DFT results

Mg-for-Ti substitution in amorphous Ti38B25N37, averaged over sites by RPBE on r2SCAN geometries (remark: not checked against measurements; a learned potential made the glass) => substitution energy (against bulk Mg and bulk Ti) 1.44 eV